Calculated properties

Q: What does r²SCAN+rVV10 give for K_Mo in molybdenite (molybdenum(IV) sulfide) (P6₃/mmc)?
A: The distance from the K atom to its nearest neighbour, S (charge 0) is 2.59 Å, the displacement of the K atom from the lattice site (charge 0) is 0.60 Å, the distance from the K atom to its nearest neighbour, S (charge -2) is 2.66 Å, the displacement of the K atom from the lattice site (charge -2) is 0.04 Å, the distance from the K atom to its nearest neighbour, S (charge -3) is 2.66 Å and the displacement of the K atom from the lattice site (charge -3) is 0.02 Å.